According to LAK on r2SCAN geometries, an O atom (bonded to 3 Ga and 1 Zn; to 3 Ga without the defect; 2.70 Å from the defect) at an O vacancy holding one H (charge -1; as H on metal; the missing O was bonded to 2 Ga and 1 Zn; nearest metals Ga at 1.4 Å, Ga at 1.8 Å, Zn at 2.8 Å, Ga at 3.2 Å and Ga at 3.3 Å) in amorphous Ga-Zn-O with Ga:Zn = 5:1 (remark: such values missed their lab check; a learned potential made the glass; metals trap two of the electrons) has a ¹⁷O NMR quadrupolar coupling parameter C_Q of -2.06 MHz.
At the r²SCAN level, an O atom (of a hydroxyl; neighbours Ga at 1.89 Å (which has 5 O), In at 2.27 Å (5 O); H at 0.973 Å; 0.97 Å from the defect) at interstitial H (charge -1; as a hydroxyl; nearest metals Ga at 2.4 Å, Ga at 2.5 Å, In at 2.6 Å, In at 2.7 Å and Zn at 3.2 Å) in amorphous oxide with a metal composition of In:Ga:Zn = 3:1:2 (remark: such values missed their lab check; a learned potential made the glass; it may ionize in a larger cell; metals trap two of the electrons, and in HSE06 such forms are almost never as stable as charge +1) shows a ¹⁷O NMR quadrupolar coupling parameter C_Q of 6.95 MHz and a ηQ of 0.73.
At the ωB97M-V//ωB97X-D3(BJ) level, the gas-phase dissociative electron attachment e⁻ + PMe2(NiPr2) → PMe2⁻ + NiPr2 (remark: not checked against measurements) shows a thermochemical threshold Eth(0 K) of 2.37 eV.
At the optB88-vdW//rev-vdW-DF2 level, the surface reaction HCOOH* → HCOO* + H* on the (211) face of rhodium at an initial methylcyclopentadienyl (MeCp) coverage of 1.7 nm⁻² (A = 1.78 nm²) (remark: the same calculation in rev-vdW-DF2 missed its lab check on clean surfaces' barriers; the layer has a lower arrangement that the search missed) shows an activation barrier relative to the adsorbed reactant of 0.26 eV and a reverse barrier height, Eb,rev, from products at infinite separation on the surface of 1.25 eV.
According to RPBE on rescaled r2SCAN geometries, an unsupported 2.23-nm-thick nanosheet with (100) faces, made of TaC [Fm-3m] (10 atomic layers thick, [011] transport direction, T = 300 K) (remark: not checked against measurements) has a G_ball/W (ΔEF = -0.2 eV) of 26.9 G₀/nm, a G_ball/W (ΔEF = -0.1 eV) of 27.8 G₀/nm, a G_ball/W (ΔEF = +0.1 eV) of 30.1 G₀/nm and a G_ball/W (ΔEF = +0.2 eV) of 34.2 G₀/nm.
According to r2SCAN on HSE06 geometries, Zr on Al's site next to Zr on Al's site in wurtzite AlN [P63mc] (charge +1, spin 1/2, about Cs symmetry, nucleus: Zr with 4 N at 2.04 to 2.09 Å, part of the defect and with the most spin, mean of 2 alike) (remark: not checked against measurements) has a ⁹¹Zr nuclear quadrupole coupling constant (NQCC) of 35.4 MHz.
At the DD-r2SCAN level, a complex of substitutional gold and substitutional selenium in Si (global-minimum configuration found for each charge state) (remark: the spin is unsure) shows a relaxation volume of the defect with charge +1, electron chemical potential at the VBM of 8.9 Å³, a defect relaxation volume in charge state +1 at EF = E_CBM of 6.2 Å³, a dE_f/dε_∥ ((001) biaxial strain, tension positive, charge state +1, EF = E_VBM) of -70 meV/%, a dE_f/dε for uniaxial stress ∥ [110] (ε > 0 in tension, q = +1, EF = E_VBM, min. over orientations) of -59 meV/% and an upper limit over orientations of the formation energy vs. tensile strain slope, uniaxial stress along [110], charge +1, Fermi energy at the valence band edge of -6 meV/%.
At the r2SCAN-D4/SMD//B3LYP-D4 level, the aqueous cleavage of the Si-O bond of SiF3-OZr(OH)3 (a cluster model of a silicate of Zr) by F⁻ (3 further explicit waters, etchant at 1 mol/L, associative path) (remark: this method missed its lab check; includes the metal's uptake of water; the metal may hold too few waters; forms with a further bridge, which can be much lower, were left out) shows a relative Gibbs energy of intermediate 3 (adduct, 25 °C, separated reactants = 0) of -61.5 kJ mol⁻¹, a Gibbs free energy change at 25 °C on going from the separated reactants to transition state 4 (breaking of the Si-O bond) of -22.3 kJ mol⁻¹ and a ΔGPC relative to isolated reactants (T = 25 °C) of -40.6 kJ mol⁻¹.
At the r2SCAN+rVV10 level, an adsorbed Fe monomer on TiN(111) precovered with one monolayer of O in the positions of the next N atoms (remark: an idealized termination) shows a distance to the closest O atom at the energetically most favorable site of 1.94 Å, a vertical distance above the outermost atom of the clean surface, at the minimum-energy site of 1.00 Å, a Bader charge at the lowest-energy site of 1.15 e and an unsigned Hirshfeld spin moment of the adatom in its ground-state adsorption site of 3.25 μ_B.
According to LAK ΔSCF on r2SCAN geometries, an O atom (neighbours Ga at 1.91 Å (which has 4 O), Ga at 2.02 Å (6 O), In at 2.16 Å (4 O), In at 2.29 Å (6 O); 2.45 Å from the defect) at interstitial H (charge -1; as H on metal; nearest metals Ga at 1.7 Å, In at 2.1 Å, In at 2.1 Å, In at 2.9 Å and Ga at 3.2 Å) in amorphous oxide with a metal composition of In:Ga:Zn = 3:2:1 (remark: not checked against measurements; a learned potential made the glass; usually not the lowest form at this charge; without the cell's charged background, about 0.2 eV higher per unit of positive charge) has an O 1s core-level shift (CLS) from the mean O binding energy in the pristine film of 0.12 eV.
At the optB88-vdW//rev-vdW-DF2 level, Ni(CO)4 adsorbate on delta-Ni2Si(100) indexed with b < a < c, Ni termination, precovered with N(CH3)2 at 2.9 nm⁻² (A = 1.05 nm²) (remark: the same calculation in rev-vdW-DF2 missed its lab check on clean surfaces; the layer rearranges into a higher form than its reference, and a lower one may exist; an adsorbed state may be short-lived; it may split as it lands) shows an adsorption energy E_ads (negative = bound) of -1.65 eV and a shift in adsorption energy vs. the clean surface (positive if weaker) of 0.44 eV.
According to HSE06-D3(BJ), the band of the Hf-Cl stretch of Cl bonded to Hf (one mode per cell) at the reacting site before the step (O)2HfCl2* + H2O → (O)2HfCl(OH)* + HCl (earlier: HfCl4 binds at O-H and loses Cl as HCl, then the grafted group loses Cl as HCl to another O-H) on a-SiO2 terminated by OH at an areal density of 4.1 nm⁻² (simulation cell of 1.5 nm²) (remark: one small patch, and a learned potential made the glass) has an average length of the bonds undergoing the stretching vibration of 2.305 Å.
At the HSE06 level, a complex of a niobium atom occupying a hafnium lattice site and an yttrium atom occupying a hafnium lattice site in monoclinic HfO2 [P2_1/c] (charge -1, spin 1/2, about C1 symmetry, nucleus: Nb with 7 O at 2.00 to 2.26 Å, part of the defect and with the most spin) (remark: not checked against measurements) shows a ⁹³Nb NQCC of -116 MHz and a quadrupolar asymmetry parameter ηQ of 0.88.
At the r2SCAN-D4//ωB97X-D3(BJ) level, the gas-phase dissociative electron attachment e⁻ + ScEt2(NH2) → ScEt2⁻ + NH2 (remark: not checked against measurements) shows a thermochemical threshold Eth(0 K) of 3.61 eV.
According to HSE06 on r2SCAN geometries, AlSb (F-43m) with Sn on 3.12% of the Al sites (5.4×10²⁰ cm⁻³) (periodic array of neutral dopants, at the undoped r2SCAN+rVV10 lattice, no spin-orbit coupling) (remark: not checked against measurements) has a ΔEV on doping (host-core aligned) of -0.018 eV, a spectral weight retained by the valence band edge of 99 %, a proportion of the VBM wavefunction residing on Sn of 0.9 % and an Ev(minority spin) − Ev(majority spin) of 0.011 eV.
At the r²SCAN level, a germanium atom occupying an aluminum lattice site in Ni2Al3 [P-3m1] (energetically preferred site among the inequivalent ones) shows a net Bader charge of germanium of -0.38 e, a μ(Ge) of 0 μ_B, an Ω_rel of -0.7 Å³, a shortest germanium-nickel distance of 2.40 Å and a shortest germanium-aluminum distance of 2.74 Å.